| compound | symmetry | case | method | remark | average DOS within approximately ±0.2 eV of the Fermi level [states/eV per atom] |
|---|---|---|---|---|---|
| (100) SrPdAl₃ surface | I4mm | thickness t = 13.0 Å | r2SCAN | doubtful | 0.475 |